Simulation summary

When Cd2Hg2ZnSe5 in R3m (-1.2% biaxial strain in the (10-10) plane) is calculated with r²SCAN0, the computed direct band gap is 1.443 eV, the E_strain is 2.025 meV atom⁻¹ and the average in-plane stress (σxx + σyy)/2 (tensile > 0) is -0.983 GPa.